First-principles data

TaV2P3 [Immm], at 3 GPa; DFT (r2SCAN); electronic density of states near the Fermi level (within about 0.2 eV): 0.785 states/eV per atom
NaTiSe4 [P21/c], +3% biaxial strain in the (010) plane, other dimensions held; DSH; calculated band gap E$_g$: 2.20 eV
Ba$_2$As$_2$O$_7$ [C2/m, monoclinic]; DFT (r2SCAN); direction-averaged hole mass m$_h$ (harmonic mean): 3.202 m₀
Ti$_2$CrIr$_2$NiGa$_2$ [P$\bar{4}$m2, tetragonal]; DFT-LDA; magnetic moment per atom: 0.11 μB per atom
CsICl6 [R-3]; hybrid DFT (HSE06); photon energy at which the absorption coefficient reaches 10 μm⁻¹: 3.337 eV; 589 nm reflectivity: 13.35 %; refractive index n (λ = 589 nm): 2.151; k (589 nm): 0.000; refractive index n (λ = 193 nm): 0.289; k (193 nm): 1.709
C$_4$H$_6$N$_4$O$_3$S$_2$ [P$\bar{1}$, triclinic], under an applied pressure of 6 GPa; r²SCAN-L; calculated minimum vertical band gap: 3.127 eV
MnAu$_4$Mg$_3$ [I4/mmm, tetragonal], +0.75% (001) biaxial strain; DFT (r2SCAN); calculated band gap E$_g$: 0.00 eV
SnMn3STe3 [P3m1]; DFT (r2SCAN); direction-averaged hole mass m$_h$ (harmonic mean): 0.431 m₀; largest on-site spin moment: 4.489 μ_B